Relaxed structures from a DFT study of Gd on Mg's site in MgZnSe2 (P-4m2)

They can include metastable forms and reference structures, such as a clean host or a free molecule. Learned potentials proposed many of the starting structures, and made any amorphous part.

A periodic cell (GdMg11Se24Zn12, charge +1), relaxed in r2SCAN+rVV10 with forces of up to 0.25 eV/Å left:
48
Lattice="-4.0806 -8.1612 -5.8158 4.0806 -8.1612 5.8158 -8.1612 4.0806 5.8158" pbc="T T T"
Zn -6.192 -6.091 -2.83
Se -2.042 -12.258 -1.502
Se -6.119 -8.156 -1.52
Se -2.038 -8.149 -1.526
Se -6.094 -4.045 -1.512
Se -2.028 -4.047 -1.499
Mg -8.155 -8.146 0.008
Mg -4.074 -8.132 -0.001
Gd -12.231 -4.087 0.012
Mg -8.085 -4.056 0.038
Mg -4.068 -4.074 0.021
Se -4.061 -10.178 1.498
Se -0.02 -10.178 1.521
Se -8.161 -6.107 1.532
Se -4.088 -6.109 1.532
Se -0.028 -6.133 1.526
Se -8.156 -2.011 1.535
Se -4.085 -2.027 1.531
Se 0.001 -14.119 1.656
Se 0 -2.2 1.659
Zn -6.089 -10.11 2.846
Zn -2.051 -10.185 2.906
Zn -6.118 -6.097 2.914
Zn -2.061 -6.113 2.913
Zn -6.118 -2.033 2.918
Zn -10.134 -6.133 2.977
Zn -2.115 -2.061 2.977
Zn -10.129 -2.007 2.974
Se -5.951 -12.226 4.171
Se 1.906 -8.153 4.184
Se -2.074 -8.153 4.279
Se -6.126 -8.14 4.29
Se -6.126 -4.065 4.291
Se -2.062 -4.096 4.316
Se -6.108 0.013 4.291
Mg -0.072 -8.166 5.816
Mg -8.158 -8.095 5.801
Mg -4.091 -8.141 5.814
Mg -8.158 -4.073 5.81
Mg -4.101 -4.069 5.825
Mg -0.016 -4.065 5.816
Mg -8.143 -0.06 5.802
Se -4.081 -6.108 7.348
Se 0.025 -6.121 7.316
Se -4.08 -2.026 7.346
Zn -6.142 -6.172 8.664
Zn -2.012 -6.175 8.66
Zn -6.143 -1.972 8.661

A periodic cell (GdMg11Se24Zn12, charge -1), relaxed in r2SCAN+rVV10 with forces of up to 0.26 eV/Å left:
48
Lattice="-4.0806 -8.1612 -5.8158 4.0806 -8.1612 5.8158 -8.1612 4.0806 5.8158" pbc="T T T"
Zn -6.246 -7.257 -3.734
Se -6.154 -4.145 -1.592
Se -2.001 -8.117 -1.5
Se -2.045 -4.003 -1.452
Se -1.995 -12.296 -1.447
Se -6.131 -8.144 -1.383
Mg -8.101 -4.005 -0.052
Mg -4.095 -12.176 0.031
Mg -8.191 -8.082 0.031
Mg -4.049 -8.087 0.023
Mg -4.205 -4.026 -0.046
Gd -0.252 -0.065 0.208
Se -0.1 -10.213 1.492
Se -4.036 -10.121 1.532
Se -0.029 -6.138 1.523
Se -8.137 -6.036 1.546
Se -4.036 -6.043 1.533
Se -8.094 -1.992 1.535
Se -4.11 -2.026 1.534
Se 0.167 -14.092 1.691
Se 0.112 -2.317 1.759
Zn 1.943 -10.289 2.779
Zn -6.086 -10.107 2.853
Zn -6.07 -6.046 2.891
Zn -6.091 -1.999 2.923
Zn -2.08 -1.917 2.931
Zn -2.059 -10.233 3.047
Zn -2.037 -6.096 2.972
Zn -10.052 -1.948 2.97
Zn -10.048 -6.137 3.055
Se 1.877 -8.191 4.039
Se -6.14 -12.108 4.294
Se -6.067 -8.086 4.264
Se -1.962 -8.13 4.332
Se -6.104 -4.032 4.319
Se -2.037 -4.029 4.293
Se -6.136 0.067 4.3
Mg -8.072 -8.167 5.826
Mg -4.02 -8.131 5.8
Mg -8.137 -4.093 5.841
Mg -4.052 -4.04 5.824
Mg -8.152 -0.061 5.816
Mg 0.123 -8.051 5.921
Se -4.151 -6.099 7.318
Se -4.084 -1.984 7.334
Se -0.206 -5.983 7.384
Zn -6.137 -1.982 8.661
Zn -2.164 -6.013 8.758

A periodic cell (GdMg11Se24Zn12, charge -3), relaxed in r2SCAN+rVV10 with forces of up to 0.22 eV/Å left:
48
Lattice="-4.0806 -8.1612 -5.8158 4.0806 -8.1612 5.8158 -8.1612 4.0806 5.8158" pbc="T T T"
Zn -6.269 -6.105 -2.699
Se -2.107 -12.127 -1.619
Se -1.974 -4.233 -1.601
Se -6.102 -8.224 -1.455
Se -6.164 -4.032 -1.403
Se -1.983 -8.171 -1.334
Mg -3.998 -4.106 -0.083
Mg -3.95 -12.208 0.044
Mg -0.03 -4.132 0.02
Mg -4.039 -8.268 0.098
Mg -8.129 -8.148 0.081
Mg -8.282 -4.097 0.105
Se 0.035 -10.323 1.449
Se -3.965 -6.101 1.486
Se -4.052 -2.099 1.537
Se -8.029 -1.967 1.512
Se -4.111 -10.245 1.599
Se 0.069 -6.153 1.565
Se -7.984 -6.148 1.576
Se -0.131 -2.151 1.57
Se -0.17 -13.973 1.822
Zn -10.152 -4.924 2.09
Zn -10.195 -2.397 2.677
Zn -2.035 -10.286 2.786
Zn -1.961 -6.147 2.905
Zn -5.948 -6.007 2.909
Zn -6.063 -1.996 2.933
Zn -2.071 -2.138 2.994
Zn 2.107 -6.074 3.07
Zn -7.271 -10.118 3.781
Se -5.849 -12.348 3.999
Se 2.013 -8.308 4.193
Se -1.946 -8.22 4.239
Se -5.985 -7.956 4.289
Se -6.06 -4.01 4.317
Se -2.007 -4.166 4.379
Se -6.086 -0.009 4.355
Mg -8.191 -8.322 5.603
Mg -3.986 -8.153 5.747
Mg 0.065 -8.254 5.782
Gd -7.894 -11.993 5.861
Mg -8.081 -4.121 5.885
Mg -4.046 -4.117 5.872
Se -4.045 -6.18 7.342
Se 0.062 -6.219 7.289
Se -4.15 -2.059 7.28
Zn -6.138 -6.296 8.679
Zn -1.979 -6.259 8.661

A periodic cell (GdMg11Se24Zn12, charge -2, atomic moments summing to 0.5 μB), relaxed in r2SCAN+rVV10 with forces of up to 0.22 eV/Å left:
48
Lattice="-4.0806 -8.1612 -5.8158 4.0806 -8.1612 5.8158 -8.1612 4.0806 5.8158" pbc="T T T"
Zn -6.216 -7.251 -3.763
Zn -1.88 -10.227 -2.655
Se -6.156 -4.127 -1.584
Se -1.998 -8.093 -1.466
Se -2.002 -12.355 -1.421
Se -6.134 -8.12 -1.39
Se -2.039 -3.982 -1.431
Mg -4.103 -12.179 0.024
Mg -8.186 -8.083 0.038
Mg -4.053 -8.08 0.02
Mg -0.004 -4.072 0.044
Mg -8.095 -4.016 -0.022
Mg -4.198 -4.027 -0.044
Mg 0.006 -8.169 0.054
Gd -0.339 -0.1 0.069
Se -0.103 -10.249 1.471
Se -4.046 -10.12 1.533
Se -0.03 -6.109 1.521
Se -4.052 -6.043 1.55
Se -8.103 -1.991 1.546
Se -4.137 -2.032 1.54
Se -8.145 -6.048 1.564
Se 0.202 -14.197 1.674
Se 0.161 -2.236 1.763
Zn 1.944 -10.321 2.777
Zn -6.09 -10.103 2.871
Zn -6.089 -6.05 2.908
Zn -6.108 -1.999 2.946
Zn -2.05 -1.854 2.856
Zn -2.051 -10.221 3.034
Zn -2.033 -6.074 2.973
Zn -10.06 -1.946 3.031
Se 1.77 -8.23 3.974
Se -6.12 -12.114 4.299
Se -6.091 -8.089 4.291
Se -1.974 -8.12 4.331
Se -6.118 -4.036 4.344
Se -2.033 -3.988 4.266
Se -6.149 0.063 4.327
Mg -4.029 -8.144 5.8
Mg -4.039 -4.039 5.809
Mg -8.103 -8.246 5.857
Mg 0.116 -8.05 5.937
Se -4.144 -6.101 7.302
Se -4.078 -1.992 7.331
Se -0.214 -5.977 7.391
Zn -6.131 -2.004 8.694
Zn -2.169 -6.024 8.774

A periodic cell (GdMg11Se24Zn12, atomic moments summing to 0.5 μB), relaxed in r2SCAN+rVV10 with forces of up to 0.11 eV/Å left:
48
Lattice="-4.0806 -8.1612 -5.8158 4.0806 -8.1612 5.8158 -8.1612 4.0806 5.8158" pbc="T T T"
Zn -6.19 -6.103 -2.914
Se -2.002 -12.303 -1.491
Se -2.02 -8.157 -1.527
Se -6.093 -8.139 -1.526
Se -6.183 -4.066 -1.497
Se -2.029 -4.006 -1.469
Mg -4.087 -12.224 -0.008
Mg -8.153 -8.134 -0.04
Mg -4.061 -8.148 0.003
Mg -8.249 -4.055 -0.014
Mg -4.119 -4.066 0.003
Gd -0.26 0.008 0.339
Se -4.065 -10.185 1.517
Se -0.057 -10.188 1.506
Se -8.133 -6.105 1.507
Se -4.051 -6.11 1.519
Se -0.03 -6.126 1.496
Se -8.164 -2.027 1.527
Se -4.096 -2.036 1.525
Se 0.064 -14.013 1.733
Se 0.085 -2.291 1.726
Zn -6.123 -10.185 2.86
Zn -2.059 -10.185 2.944
Zn -6.089 -6.107 2.881
Zn -2.034 -6.132 2.931
Zn -6.119 -2.048 2.889
Zn -2.084 -2.025 2.914
Zn -10.058 -6.164 2.998
Zn -10.09 -1.977 3.012
Se 1.98 -8.158 4.072
Se -6.11 0.023 4.249
Se -6.237 -12.202 4.281
Se -6.094 -8.153 4.254
Se -1.971 -8.156 4.335
Se -6.124 -4.082 4.283
Se -2.056 -4.077 4.296
Mg -4.053 -8.169 5.784
Mg -8.11 -8.105 5.789
Mg 0.155 -8.138 5.842
Mg -8.148 -4.08 5.815
Mg -4.09 -4.084 5.811
Mg -8.12 -0.042 5.784
Se -4.101 -6.138 7.301
Se -0.044 -6.082 7.341
Se -4.07 -2.011 7.286
Zn -6.149 -6.163 8.624
Zn -6.12 -1.994 8.617
Zn -2.08 -6.078 8.689

A periodic cell (GdMg11Se24Zn12, atomic moments summing to 0.5 μB), relaxed in r2SCAN+rVV10:
48
Lattice="-4.0806 -8.1612 -5.8158 4.0806 -8.1612 5.8158 -8.1612 4.0806 5.8158" pbc="T T T"
Zn -2.055 -10.117 -2.907
Zn -6.112 -6.1 -2.838
Se -2.085 -12.168 -1.588
Se -6.113 -8.153 -1.503
Se -1.984 -8.14 -1.481
Se -6.06 -4.034 -1.517
Se -1.962 -4.042 -1.494
Mg -4.073 -12.225 -0.027
Mg -8.139 -8.159 0.026
Mg -4.051 -8.135 -0.014
Mg -8.053 -4.074 0.043
Mg -4.022 -4.061 -0.006
Se -0.01 -10.319 1.373
Se -4.043 -10.181 1.481
Se -8.15 -6.112 1.539
Se -4.06 -6.099 1.507
Se 0.05 -6.066 1.504
Se -8.133 -2.018 1.53
Se -4.062 -2.036 1.54
Se -0.004 -1.885 1.504
Se 0.074 -14.194 1.733
Zn -1.985 -10.209 2.837
Zn -6.078 -10.142 2.86
Zn -6.091 -6.098 2.904
Zn -2 -6.113 2.86
Zn -6.1 -2.04 2.921
Zn -2.017 -2.021 2.921
Zn -10.09 -2.023 3.018
Se -5.838 -12.284 4.108
Se 1.781 -8.277 4.052
Se -2.063 -8.169 4.224
Se -6.099 -8.141 4.26
Se -6.101 -4.071 4.291
Se -2.023 -4.086 4.262
Se -6.086 0.003 4.295
Gd -8.176 -11.943 5.462
Mg -8.198 -8.361 5.694
Mg -4.071 -8.17 5.773
Mg -0.07 -8.208 5.787
Mg -4.05 -4.091 5.787
Mg -8.112 -4.074 5.853
Mg -8.104 0.096 5.857
Se 0.1 -6.153 7.269
Se -4.032 -6.14 7.311
Se -4.054 -2.065 7.324
Zn -6.154 -6.273 8.562
Zn -1.949 -6.222 8.625
Zn -6.066 -1.996 8.763

A periodic cell (GdMg11Se24Zn12, charge -1), relaxed in r2SCAN+rVV10 with forces of up to 0.28 eV/Å left:
48
Lattice="-4.0806 -8.1612 -5.8158 4.0806 -8.1612 5.8158 -8.1612 4.0806 5.8158" pbc="T T T"
Zn -6.241 -6.132 -2.866
Zn -2.006 -6.097 -2.756
Se -1.969 -12.344 -1.479
Se -2.014 -8.197 -1.485
Se -6.168 -4.072 -1.5
Se -6.135 -8.098 -1.429
Se -2.048 -4.035 -1.435
Mg -4.077 -8.205 0.014
Mg 0.013 -8.191 0.043
Mg -8.187 -4.126 0.023
Mg -4.14 -4.145 0.052
Gd -0.209 -0.018 0.196
Se -4.038 -10.261 1.499
Se -0.046 -10.24 1.515
Se -0.016 -6.147 1.508
Se -8.266 -2.085 1.55
Se -8.064 -6.161 1.552
Se -3.988 -6.194 1.557
Se -4.311 -2.161 1.551
Se 0.02 -14.054 1.74
Se 0.206 -2.262 1.702
Zn -2.172 -0.905 2.058
Zn -6.081 -10.253 2.845
Zn -6.016 -6.166 2.908
Zn -6.243 -2.16 2.939
Zn -2.055 -10.2 2.955
Zn -10.02 -6.201 2.996
Zn -1.99 -6.088 3.046
Se 1.929 -8.181 4.006
Se -6.097 -12.303 4.226
Se -2.019 -4.004 4.203
Se -6.054 -8.236 4.271
Se -1.936 -8.188 4.334
Se -6.127 -4.173 4.347
Se -6.145 -0.063 4.267
Mg -3.974 -4.139 5.733
Mg -0.06 -4.122 5.732
Mg -4.001 -8.24 5.797
Mg -8.081 -8.148 5.794
Mg -8.126 -0.028 5.843
Mg -4.109 -0.023 5.807
Mg 0.177 -8.267 5.9
Se -4.096 -6.185 7.285
Se -0.056 -6.118 7.312
Se -4.037 -2.089 7.282
Zn -6.141 -6.225 8.619
Zn -6.098 -1.998 8.584
Zn -2.069 -6.2 8.67

A periodic cell (GdMg11Se24Zn12, charge -1), relaxed in r2SCAN+rVV10 with forces of up to 0.23 eV/Å left:
48
Lattice="-4.0806 -8.1612 -5.8158 4.0806 -8.1612 5.8158 -8.1612 4.0806 5.8158" pbc="T T T"
Zn -6.266 -6.078 -2.769
Se -2.038 -12.192 -1.608
Se -2.063 -4.236 -1.578
Se -6.14 -8.182 -1.498
Se -6.21 -4.052 -1.412
Se -1.997 -8.169 -1.333
Mg -0.077 -12.139 -0.1
Mg -3.974 -12.276 -0.043
Mg -4.087 -8.148 0.024
Mg -4.069 -4.118 -0.016
Mg -0.08 -4.145 -0.011
Mg -8.159 -8.158 0.063
Mg 0.057 -8.156 0.081
Mg -8.298 -4.107 0.145
Gd -12.029 -4.009 0.188
Se -4.027 -10.218 1.49
Se 0.006 -10.211 1.555
Se -7.987 -6.185 1.593
Se -4.013 -6.122 1.569
Se 0.066 -6.13 1.575
Se -0.119 -2.238 1.647
Se -4.096 -2.084 1.552
Se -8.043 -2.001 1.563
Se -0.153 -13.976 1.68
Zn -10.116 -4.962 2.129
Zn -10.202 -2.368 2.714
Zn -6.07 -10.148 2.804
Zn 2.019 -10.352 2.94
Zn -2.032 -10.243 2.93
Zn -1.967 -6.128 2.923
Zn -6.009 -6.14 2.977
Zn 2.074 -6.091 3.018
Zn -2.12 -2.115 2.986
Zn -6.079 -2.027 2.983
Se -5.965 -12.257 4.053
Se 2.026 -8.253 4.244
Se -6.08 -8.216 4.333
Se -1.999 -8.183 4.287
Se -6.083 -4.086 4.346
Se -2.036 -4.136 4.375
Se -6.123 0.021 4.357
Mg -4.022 -8.193 5.816
Mg 0.028 -8.228 5.817
Mg -4.064 -4.11 5.879
Se -4.113 -6.175 7.346
Se -0.001 -6.171 7.311
Se -4.077 -2.06 7.357
Zn -2.048 -6.221 8.642

A periodic cell (GdMg23Se48Zn24, charge +1), relaxed in r2SCAN+rVV10:
96
Lattice="0 8.1612 11.6317 8.1612 -12.2419 0 8.1612 12.2419 0" pbc="T T T"
Mg 4.091 -4.088 0.003
Mg 8.165 -4.062 0.001
Mg 12.238 -4.088 -0.001
Gd 0.007 -0.003 0.013
Mg 4.156 -0.001 0.015
Mg 8.165 -0.005 0
Mg 12.17 -0.005 0.009
Se 8.165 -6.088 1.537
Se 4.096 -2.046 1.528
Se 8.165 -2.034 1.528
Se 12.234 -2.047 1.526
Se 4.099 2.044 1.527
Se 8.166 2.027 1.521
Se 12.234 2.039 1.521
Se 4.085 6.117 1.524
Se 8.165 6.074 1.535
Se 12.245 6.115 1.524
Se 8.166 -10.052 1.634
Se 8.162 10.044 1.64
Zn 6.118 -6.115 2.905
Zn 10.211 -6.114 2.906
Zn 6.137 -2.042 2.919
Zn 10.193 -2.04 2.917
Zn 6.142 2.033 2.915
Zn 10.192 2.034 2.909
Zn 6.12 6.102 2.906
Zn 10.21 6.101 2.906
Zn 2.121 2.07 2.972
Zn 14.21 2.07 2.971
Zn 6.047 10.166 2.98
Zn 10.278 10.17 2.979
Se 6.124 -4.082 4.29
Se 10.206 -4.08 4.29
Se 2.043 0.001 4.295
Se 6.125 -0.002 4.291
Se 10.205 -0.001 4.288
Se 14.287 0 4.291
Se 2.062 4.107 4.317
Se 6.134 4.068 4.287
Se 10.196 4.067 4.286
Se 14.27 4.107 4.317
Se 6.115 8.124 4.317
Se 10.212 8.126 4.314
Mg 8.164 -4.08 5.802
Mg 4.087 0.014 5.808
Mg 8.165 0.011 5.803
Mg 12.241 0.016 5.805
Mg 0.005 4.072 5.815
Mg 4.111 4.067 5.818
Mg 8.165 4.07 5.814
Mg 12.219 4.066 5.815
Mg 8.164 8.15 5.827
Mg 4.071 8.151 5.822
Mg 12.257 8.152 5.819
Mg 8.164 12.245 5.823
Se 8.166 -6.123 7.33
Se 8.166 -2.034 7.323
Se 4.086 2.037 7.344
Se 8.164 2.036 7.338
Se 12.243 2.037 7.343
Se 4.116 6.103 7.328
Se 8.167 6.105 7.336
Se 12.218 6.105 7.322
Se 4.11 10.214 7.31
Se 8.165 10.2 7.329
Se 12.223 10.211 7.312
Se 8.164 14.283 7.342
Zn 6.104 -1.968 8.65
Zn 10.23 -1.961 8.65
Zn 6.127 2.049 8.714
Zn 10.201 2.052 8.712
Zn 2.071 6.042 8.657
Zn 14.261 6.043 8.653
Zn 6.141 6.108 8.729
Zn 10.193 6.109 8.725
Zn 6.133 10.205 8.714
Zn 10.197 10.205 8.714
Zn 6.121 14.267 8.715
Zn 10.206 14.266 8.714
Se 2.181 8.164 9.994
Se 14.152 8.159 9.995
Se 6.12 0.007 10.102
Se 10.212 0.012 10.103
Se 2.05 4.064 10.105
Se 6.127 4.075 10.111
Se 10.202 4.076 10.109
Se 14.283 4.066 10.105
Se 6.15 8.16 10.088
Se 10.177 8.16 10.085
Se 6.126 12.235 10.101
Se 10.204 12.235 10.102
Mg 8.166 0.078 11.611
Mg 4.093 12.243 11.629
Mg 8.164 12.214 11.622
Mg 12.238 12.243 11.627
Mg 8.166 16.235 11.616

A periodic cell (GdMg23Se48Zn24, charge -1), relaxed in r2SCAN+rVV10:
96
Lattice="0 8.1612 11.6317 8.1612 -12.2419 0 8.1612 12.2419 0" pbc="T T T"
Mg 8.187 -8.108 0.007
Mg 4.059 -4.08 0.014
Mg 8.144 -4.071 0.014
Mg 12.212 4.1 0.021
Mg 12.385 0.03 0.111
Gd 16.08 -0.054 0.161
Se 8.136 -6.085 1.544
Se 12.153 -2.114 1.534
Se 4.081 -2.029 1.526
Se 8.13 -2.034 1.532
Se 4.118 2.037 1.512
Se 8.094 2.008 1.52
Se 12.038 2.127 1.542
Se 8.144 6.035 1.539
Se 4.073 6.092 1.527
Se 12.242 6.146 1.54
Se 8.278 -10.021 1.619
Se 8.215 9.915 1.667
Zn 14.146 0.829 2.051
Zn 10.183 -6.137 2.9
Zn 10.152 -2.068 2.931
Zn 6.112 -2.038 2.923
Zn 6.109 2.036 2.927
Zn 2.127 2.095 2.931
Zn 10.094 2.057 2.933
Zn 6.102 6.105 2.93
Zn 10.202 6.087 2.905
Zn 6.051 10.264 2.899
Zn 6.107 -6.19 3.001
Zn 10.284 10.147 2.996
Se 14.262 3.995 4.201
Se 6.107 -4.067 4.297
Se 10.177 -4.104 4.311
Se 2.034 0.006 4.276
Se 6.104 0 4.306
Se 10.174 -0.01 4.296
Se 2.06 4.105 4.335
Se 6.106 4.066 4.315
Se 10.145 4.08 4.326
Se 6.097 8.142 4.285
Se 10.214 8.107 4.341
Se 6.099 12.192 4.405
Mg 12.288 4.057 5.709
Mg 16.228 4.071 5.717
Mg 8.134 -4.095 5.823
Mg 4.056 0.015 5.808
Mg 8.151 0.009 5.814
Mg 12.204 0.003 5.834
Mg 4.072 8.15 5.81
Mg 12.258 8.13 5.848
Mg 8.129 8.157 5.812
Mg 8.168 12.239 5.83
Mg 4.082 4.089 5.852
Mg 8.133 4.098 5.856
Se 8.168 -6.165 7.304
Se 8.167 -2.033 7.327
Se 12.229 2.064 7.327
Se 12.175 6.049 7.296
Se 4.075 10.188 7.339
Se 12.2 10.216 7.31
Se 8.154 14.305 7.32
Se 4.081 2.035 7.356
Se 8.138 2.038 7.354
Se 4.078 6.127 7.364
Se 8.141 6.137 7.373
Se 8.181 10.188 7.353
Zn 6.094 -1.99 8.641
Zn 14.242 6.014 8.582
Zn 10.207 -2.017 8.708
Zn 10.202 2.059 8.7
Zn 2.018 6.117 8.704
Zn 10.19 6.139 8.75
Zn 6.124 10.201 8.704
Zn 6.112 14.274 8.695
Zn 10.18 14.285 8.701
Zn 6.112 2.022 8.752
Zn 6.108 6.126 8.751
Zn 10.205 10.159 8.764
Se 14.139 8.113 9.841
Se 6.116 -0.026 10.128
Se 10.208 0.021 10.084
Se 2.029 4.079 10.1
Se 6.101 4.074 10.121
Se 10.173 4.076 10.105
Se 14.261 4.067 10.102
Se 2.059 8.168 10.073
Se 6.139 8.171 10.114
Se 6.12 12.239 10.088
Se 10.195 12.25 10.084
Se 10.276 8.141 10.158
Mg 12.207 4.044 11.628
Mg 8.197 8.149 11.621
Mg 4.09 8.168 11.621
Mg 4.08 12.232 11.618
Mg 8.163 12.186 11.618
Mg 8.15 16.182 11.607

A periodic cell (GdMg11Se24Zn12, charge +1), relaxed in HSE06:
48
Lattice="-4.0806 -8.1612 -5.8158 4.0806 -8.1612 5.8158 -8.1612 4.0806 5.8158" pbc="T T T"
Zn -6.182 -6.092 -2.837
Se -2.041 -12.259 -1.498
Se -6.119 -8.152 -1.513
Se -2.04 -8.15 -1.522
Se -6.098 -4.047 -1.505
Se -2.027 -4.046 -1.492
Mg -4.094 -12.227 0.002
Mg -8.155 -8.148 0.007
Mg -4.074 -8.132 -0.002
Gd -12.228 -4.082 0.014
Mg -8.091 -4.057 0.039
Mg -4.069 -4.073 0.021
Se -4.063 -10.179 1.493
Se -0.019 -10.177 1.514
Se -8.159 -6.109 1.524
Se -4.089 -6.109 1.523
Se -0.027 -6.13 1.521
Se -8.157 -2.012 1.528
Se -4.082 -2.027 1.526
Se 0.008 -14.132 1.637
Se -0.001 -2.183 1.644
Zn -6.093 -10.118 2.846
Zn -2.051 -10.183 2.908
Zn -6.117 -6.097 2.912
Zn -2.064 -6.112 2.913
Zn -6.117 -2.032 2.917
Zn -10.133 -6.134 2.972
Zn -2.112 -2.059 2.98
Zn -10.129 -2.007 2.975
Se -5.967 -12.226 4.191
Se 1.913 -8.154 4.199
Se -2.077 -8.151 4.288
Se -6.129 -8.143 4.293
Se -6.126 -4.065 4.296
Se -2.062 -4.096 4.325
Se -6.108 0.012 4.299
Mg -0.072 -8.166 5.818
Mg -8.158 -8.097 5.802
Mg -4.096 -8.143 5.814
Mg -8.159 -4.071 5.808
Mg -4.103 -4.072 5.825
Mg -8.142 -0.053 5.803
Se -4.078 -6.11 7.341
Se 0.025 -6.122 7.313
Se -4.08 -2.028 7.336
Zn -6.137 -6.17 8.665
Zn -2.014 -6.172 8.667
Zn -6.14 -1.975 8.662

A periodic cell (GdMg11Se24Zn12, net moment 1 μB), relaxed in HSE06 with forces of up to 0.16 eV/Å left:
48
Lattice="-4.0806 -8.1612 -5.8158 4.0806 -8.1612 5.8158 -8.1612 4.0806 5.8158" pbc="T T T"
Zn -6.197 -6.108 -2.919
Se -2.006 -12.301 -1.484
Se -2.022 -8.154 -1.514
Se -6.091 -8.143 -1.525
Se -6.185 -4.07 -1.498
Se -2.036 -4.005 -1.465
Mg -4.087 -12.218 -0.005
Mg -4.063 -8.151 0.01
Mg -8.153 -8.132 -0.043
Mg -8.249 -4.058 -0.019
Mg -4.124 -4.075 0
Gd -0.258 0.01 0.32
Se -4.067 -10.187 1.521
Se -0.055 -10.19 1.498
Se -8.13 -6.105 1.501
Se -4.048 -6.113 1.518
Se -0.027 -6.127 1.496
Se -8.161 -2.028 1.512
Se -4.106 -2.041 1.511
Se 0.066 -13.998 1.733
Se 0.084 -2.303 1.726
Zn -6.128 -10.193 2.866
Zn -2.054 -10.18 2.949
Zn -6.086 -6.103 2.885
Zn -2.031 -6.131 2.941
Zn -6.124 -2.043 2.891
Zn -2.097 -2.027 2.909
Zn -10.056 -6.162 3.002
Zn -10.081 -1.976 3.012
Se 1.971 -8.163 4.069
Se -6.244 -12.205 4.298
Se -6.086 -8.155 4.258
Se -1.954 -8.155 4.342
Se -6.126 -4.076 4.289
Se -2.049 -4.075 4.304
Se -6.112 0.024 4.26
Mg -4.04 -8.171 5.776
Mg -8.105 -8.1 5.78
Mg -8.147 -4.08 5.817
Mg -4.088 -4.083 5.803
Mg -8.123 -0.049 5.781
Mg 0.167 -8.13 5.861
Se -4.1 -6.139 7.282
Se -0.057 -6.072 7.343
Se -4.067 -2.011 7.271
Zn -6.147 -6.17 8.615
Zn -6.116 -1.992 8.615
Zn -2.095 -6.074 8.7

A periodic cell (GdMg11Se24Zn12, charge -1), relaxed in HSE06:
48
Lattice="-4.0806 -8.1612 -5.8158 4.0806 -8.1612 5.8158 -8.1612 4.0806 5.8158" pbc="T T T"
Zn -6.252 -7.229 -3.713
Se -6.15 -4.155 -1.594
Se -2.003 -8.119 -1.495
Se -1.997 -12.291 -1.443
Se -6.133 -8.149 -1.376
Se -2.041 -4.005 -1.445
Mg -8.093 -4.005 -0.055
Mg -4.098 -12.174 0.027
Mg -8.192 -8.085 0.034
Mg -4.049 -8.09 0.024
Mg -4.204 -4.025 -0.049
Gd -0.244 -0.056 0.205
Se -0.104 -10.213 1.488
Se -4.033 -10.124 1.524
Se -0.03 -6.131 1.521
Se -8.136 -6.034 1.538
Se -4.039 -6.044 1.522
Se -8.099 -1.995 1.529
Se -4.108 -2.025 1.528
Se 0.167 -14.102 1.669
Se 0.103 -2.293 1.739
Zn 1.945 -10.286 2.784
Zn -6.083 -10.116 2.858
Zn -6.07 -6.047 2.892
Zn -6.094 -2 2.922
Zn -2.083 -1.92 2.93
Zn -10.057 -6.136 3.047
Zn -2.043 -6.1 2.975
Zn -10.058 -1.952 2.967
Zn -2.062 -10.231 3.052
Se 1.898 -8.192 4.057
Se -6.142 -12.113 4.31
Se -6.069 -8.091 4.268
Se -1.959 -8.13 4.346
Se -6.108 -4.034 4.327
Se -2.04 -4.03 4.298
Se -6.133 0.066 4.304
Mg -8.073 -8.165 5.824
Mg -4.022 -8.134 5.799
Mg -8.141 -4.09 5.843
Mg -4.055 -4.043 5.825
Mg -8.147 -0.054 5.818
Mg 0.133 -8.058 5.918
Se -4.148 -6.101 7.313
Se -4.08 -1.988 7.331
Se -0.212 -5.986 7.366
Zn -6.133 -1.984 8.666
Zn -2.161 -6.013 8.761

A periodic cell (GdMg11Se24Zn12, charge -3), relaxed in HSE06:
48
Lattice="-4.0806 -8.1612 -5.8158 4.0806 -8.1612 5.8158 -8.1612 4.0806 5.8158" pbc="T T T"
Zn -6.268 -6.1 -2.698
Se -2.107 -12.117 -1.631
Se -1.976 -4.238 -1.607
Se -6.095 -8.225 -1.451
Se -6.17 -4.023 -1.395
Se -1.98 -8.161 -1.323
Mg -3.991 -4.101 -0.09
Mg -3.94 -12.205 0.045
Mg -0.04 -4.139 0.011
Mg -4.036 -8.277 0.105
Mg -8.127 -8.148 0.071
Mg -8.291 -4.089 0.116
Se 0.036 -10.339 1.441
Se -3.969 -6.1 1.472
Se -4.046 -2.1 1.532
Se -0.131 -2.144 1.535
Se -8.018 -1.962 1.507
Se -4.133 -10.254 1.609
Se -7.983 -6.151 1.565
Se 0.069 -6.152 1.556
Se -0.161 -13.981 1.815
Zn -10.159 -4.976 2.124
Zn -10.185 -2.413 2.664
Zn -2.039 -10.282 2.783
Zn -1.962 -6.142 2.901
Zn -5.952 -6.005 2.906
Zn -6.055 -1.994 2.942
Zn -2.055 -2.135 2.987
Zn 2.104 -6.074 3.073
Zn -7.242 -10.11 3.749
Se -5.857 -12.354 4.024
Se 2.031 -8.303 4.215
Se -1.95 -8.215 4.244
Se -5.993 -7.944 4.308
Se -6.067 -4.01 4.326
Se -2 -4.162 4.389
Se -6.089 -0.008 4.368
Mg -8.208 -8.335 5.598
Mg 0.064 -8.254 5.782
Mg -3.986 -8.143 5.75
Gd -7.889 -11.985 5.865
Mg -8.081 -4.129 5.896
Mg -4.049 -4.119 5.867
Se -4.05 -6.171 7.342
Se 0.056 -6.215 7.286
Se -4.163 -2.057 7.265
Zn -6.142 -6.292 8.685
Zn -1.985 -6.258 8.662
